rev-vdW-DF2 predicts that the reaction Ni(dmap)2* → Ni(CH3N(CH3)CH2C(CH3)O)(dmap)* + H* on Si-terminated NiSi2(111) (dmap: 1-dimethylamino-2-propoxide) (remark: this method missed its lab check; only an estimate, as no saddle converged) has an activation energy (E_a) relative to the adsorbed reactant state of 0.63 eV and a transition-state energy referenced to the vapor-phase reactant of -0.87 eV.
rev-vdW-DF2 gives the reaction Ru(acac)2(CO)2* + O* → Ru(acac)(CO)2* + CH3C(O)2CHC(CH3)O* on Ru(10-15) (acac: acetylacetonate) (remark: this method missed its lab check; a much lower path may exist; DFT didn't follow the whole path) an activation barrier from reactants adsorbed at infinite separation of 1.39 eV.
ωB97M-V//PBE0-D3(BJ) gives the gas-phase reaction GaH3(thf) → GaH3 + THF (thf: tetrahydrofuran) (remark: this method missed its lab check) a bond dissociation enthalpy at 298 K of 68.6 kJ/mol, a ΔG_r at 298 K and 1 bar of 30 kJ/mol, a ΔG_r at 500 K and 1 bar of 2 kJ/mol and a ΔG_r at 700 K and 1 bar of -24 kJ/mol.
r2SCAN predicts that interstitial Cu in amorphous La₂O₃ (lowest-energy site per supercell, averaged over supercells) (remark: not checked against measurements; a learned potential made the glass; a charge between them is left out, as it didn't stay on the guest) has a (1+/1-) defect level above the top of the valence band of 2.86 eV.